DFT results

PBEsol predicts that SrAg2Zn2 in P4/nmm has an average DOS within approximately ±0.2 eV of the Fermi level of 0.492 states/eV per atom.
r2SCAN+SOC gives the (110) surface of Ti2Ga3 in P4/m (17.6 Å film) an average DOS within approximately ±0.2 eV of the Fermi level of 0.622 states/eV per atom.
r²SCAN predicts that a (010) film of La5FeAg2 (about 12 Å thick (on the ordered crystal's own axes), with Y for the outermost La) has an average DOS within approximately ±0.2 eV of the Fermi level of 0.986 states/eV per atom.
PBEsol gives the (101) surface of ZrV2Ga4 in I4/mmm (12.0 Å film) an average DOS within approximately ±0.2 eV of the Fermi level of 0.701 states/eV per atom.
r2SCAN+rVV10 gives the (10-10) surface of Co3AuSn2 in P-3m1 (7.5 Å film) an average DOS within approximately ±0.2 eV of the Fermi level of 0.453 states/eV per atom, a spin polarization near EF of -19.80 % and a max. atomic spin moment ms of 2.100 μB.
PBEsol predicts that the (100) surface of LaAu2GaSi in P4/nmm (8.7 Å film) has an average DOS within approximately ±0.2 eV of the Fermi level of 0.602 states/eV per atom.
r²SCAN predicts that an Al2Pt3(0001) slab in P63/mmc, no. 194 (19.4-Å-thick slab) has an average DOS within approximately ±0.2 eV of the Fermi level of 0.263 states/eV per atom.
r²SCAN gives a (0001) film of La2Pd6P (about 11 Å thick (on the ordered crystal's own axes), with Cu for the outermost Pd) an average DOS within approximately ±0.2 eV of the Fermi level of 0.480 states/eV per atom.
HSE06 gives an IrRh3(100) slab in I4/mmm, no. 139 (9.5-Å-thick slab) (remark: doubtful) an average DOS within approximately ±0.2 eV of the Fermi level of 0.853 states/eV per atom.
vdW-DF2 predicts that a BiGaSr4(110) slab in C2/c, no. 15 (15.1-Å-thick slab) (remark: doubtful: a label or description may not fit the structure that was computed) has an average DOS within approximately ±0.2 eV of the Fermi level of 0.463 states/eV per atom.
HSE06 gives a slab cut parallel to the (10-10) plane of AlFe3 (approximately 9 Å in thickness, {10-10}-oriented in the parent hexagonal frame, manganese in place of the outermost iron) an average DOS within approximately ±0.2 eV of the Fermi level of 0.313 states/eV per atom, a spin polarization near EF of -24.53 % and a max. atomic spin moment ms of 3.652 μB.
r2SCAN+SOC predicts that a BRh6Sc2(111) slab in Fm-3m, no. 225 (9.1-Å-thick slab) has an average DOS within approximately ±0.2 eV of the Fermi level of 0.891 states/eV per atom.
optB88-vdW gives a slab cut parallel to the (11-20) plane of GaNTi6 (film thickness ~12 Å, plane indexed on the ordered lattice) an average DOS within approximately ±0.2 eV of the Fermi level of 1.225 states/eV per atom.
HSE06 gives CrNi3Pt in C2/m, no. 12 an average DOS within approximately ±0.2 eV of the Fermi level of 0.815 states/eV per atom.
PBEsol predicts that a Ba2PtSi(11-20) slab in R3m, no. 160 (8.6-Å-thick slab) has an average DOS within approximately ±0.2 eV of the Fermi level of 1.080 states/eV per atom.
HSE06 gives a Ge6Ti2V(001) slab in C222, no. 21 (20.0-Å-thick slab) an average DOS within approximately ±0.2 eV of the Fermi level of 0.383 states/eV per atom.
LDA predicts that STeTi in R-3m, no. 166 has an average DOS within approximately ±0.2 eV of the Fermi level of 0.452 states/eV per atom.
PBEsol predicts that the (11-20) surface of MgLaSc2Pd4 in R-3m (6.8 Å film) has an average DOS within approximately ±0.2 eV of the Fermi level of 0.685 states/eV per atom.
PBEsol predicts that AgDySi in P-62m, no. 189 (remark: doubtful: the average over energy may be far from the value at the Fermi level itself, and can even change the other way) has an average DOS within approximately ±0.2 eV of the Fermi level of 2.655 states/eV per atom.
r2SCAN+SOC predicts that Ge2Te3 in P-31m has an average DOS within approximately ±0.2 eV of the Fermi level of 0.361 states/eV per atom.
HSE06 gives an In5Ir2(001) slab in C2/c, no. 15 (7.6-Å-thick slab) an average DOS within approximately ±0.2 eV of the Fermi level of 0.355 states/eV per atom.
PBEsol gives a Cu2GeSSe2(010) slab in Imm2, no. 44 (11.5-Å-thick slab) an average DOS within approximately ±0.2 eV of the Fermi level of 0.191 states/eV per atom.
rev-vdW-DF2 gives a Ge3HfPd3Sc2(010) slab in Amm2, no. 38 (17.4-Å-thick slab) an average DOS within approximately ±0.2 eV of the Fermi level of 0.610 states/eV per atom.
r²SCAN predicts that N2NbV in Imm2, no. 44 has an average DOS within approximately ±0.2 eV of the Fermi level of 0.120 states/eV per atom.